Simulation summary

monoclinic Na2Li2ZrS4 (C2/m) by DFT-PBEsol (remark: doubtful) => direction-averaged hole mass mh (harmonic mean) 0.743 m_e
tetragonal Pt5Zn(110) surface (P4/mmm), 9.7 Å film by r2SCAN+SOC => E_surf 1.98 J m-2
CaMgCu (Pbcm) by DFT (r2SCAN) (remark: without LO-TO splitting) => highest phonon wavenumber at q = 0 (without LO–TO splitting) 291 cm^-1
tetragonal Cu5Al4 (I4/mmm) by PET-MAD-S 1.6 (machine-learned potential) => elastic stiffness constant C44 56.36 GPa, νH 0.336, polycrystalline P-wave velocity 5.232 km/s, polycrystalline transverse sound velocity 2.602 km/s, Debye temperature ΘD from the average sound velocity 369.8 K
orthorhombic BaYAgTe3 (Cmcm), Cs_Ba, 1 in 6 by rSCAN (remark: doubtful: it includes the strain energy of another functional's geometry) => substitutional energy 2.41 eV
orthorhombic TaRu3Co2Al4(010) surface (Amm2), 6.3 Å film by hybrid DFT (HSE06) (remark: doubtful) => net magnetic moment μ 0.24 μ_B/atom
Al8PAs5Sb2 (Pm), neutral As-on-Al antisite (site 2 of 8), 48-atom cell, from the pure elements by MS-B86bl (remark: doubtful: it includes the strain energy of another functional's geometry) => ΔEf 2.46 eV
YRuSi (P4/nmm), (100) surface, 14.6 Å film by r2SCAN+SOC => workfunction 3.72 eV
triclinic ScAu3O6 (P-1), Pt_Au (site 1 of 3), 1 in 9 by hybrid DFT (HSE06) (remark: doubtful: it includes the strain energy of another functional's geometry) => substitutional energy -0.81 eV
cubic V6CoPd (Pm-3), neutral Va_Pd, 32-atom cell, from the pure elements by DFT-PBEsol => ΔEf 3.63 eV
monoclinic Co2PdNi3(010) surface (C2/m), 11.4 Å film by hybrid DFT (HSE06) (remark: doubtful: it includes the strain energy of another functional's geometry) => E_surf 1.62 J m-2
cubic NbVF6 (Fm-3m), Zr_Nb, 1 in 4 by r2SCAN+rVV10 (remark: not the ground state) => density of states within about 0.4 eV of the Fermi energy 0.482 states/eV per atom, electron spin polarization in an energy window around EF -18.14 %, net spin magnetic moment per cell 8.902 μB, maximum site-projected spin moment 2.313 μB
delafossite CuGaO2 (R-3m), Al_Ga, 14.3% Al by hybrid DFT (HSE06) => unit-cell parameter a 2.966 Å, unit cell dimension c 17.14 Å, mean dopant–neighbour distance over the 6 closest atoms 1.926 Å, atomic volume change ΔΩ/Ω0 -1.374 %
vacancy-ordered double perovskite Cs2TeI6, neutral Te_i, 36-atom cell by DFT (r2SCAN) => largest host-atom relaxation distance 1.677 Å
tetragonal Zr2MoRh (P4/mmm), Nb_Mo, 1 in 8 by DFT (r2SCAN) => density of states within about 0.4 eV of the Fermi energy 0.784 states/eV per atom
trigonal Hf2TiV2S10 (P-3m1), Fe_V, 1 in 6 by hybrid DFT (HSE06) => net spin magnetic moment per cell 9 μB, maximum site-projected spin moment 3.714 μB